First-principles data

## RbInPo (space group Cmcm)
HSE06 results
density of states within about 0.2 eV of the Fermi energy: 0.036 states/eV per atom

## In3S4 (space group I41/amd, #141), nickel atom occupying an indium lattice site (6-fold site), site fraction 1/12
N12 results
remark: doubtful
total spin moment per cell: 0.210 Bohr magnetons
maximum spin magnetic moment on a single atom: 0.161 Bohr magnetons

## YZrPSe(11-20) surface (space group R3m, #160), 5.7-Å-thick slab
LDA results
density of states within about 0.2 eV of the Fermi energy: 0.566 states/eV per atom

## Ta2MoGa2 (space group P4/mbm)
AM05 results
density of states within about 0.4 eV of the Fermi energy: 0.381 states/eV per atom

## Fe3Te4 (space group R-3, #148), chlorine atom occupying a tellurium lattice site (3-fold site), site fraction 1/16
r2SCAN+rVV10 results
remark: doubtful: it includes the strain energy of another functional's geometry
substitution energy: -0.92 eV

## Ca4OCl6 (space group P63mc, #186), fluorine atom occupying an oxygen lattice site, site fraction 1/4
r2SCAN+D3(BJ) results
calculated widest gap in the density of states around E_F: 5.970 eV
calculated electronic gap between occupied and empty levels: 0.028 eV

## Ir3RhAl4 (space group I4/mmm, #139), lead atom occupying an aluminum lattice site, site fraction 1/16
rev-vdW-DF2 results
remark: doubtful: it includes the strain energy of another functional's geometry
substitution energy: 5.05 eV

## Ni2CuAl (space group R-3m, #166), silicon atom occupying an aluminum lattice site, doped with 12.5% silicon
r2SCAN results
remark: doubtful
total spin moment per cell: 5.473 Bohr magnetons
maximum spin magnetic moment on a single atom: 0.629 Bohr magnetons